Simulation summary

Task: estimate the OFR2 result for BaIrGa2 (space group #166).
Answer: average DOS within approximately ±0.2 eV of the Fermi level 0.688 states/eV per atom and average Fermi velocity 5.069 10⁵ m/s

Task: estimate the MVS result for BaPtAuBi2 (space group #11).
Answer: average DOS within approximately ±0.2 eV of the Fermi level 0.350 states/eV per atom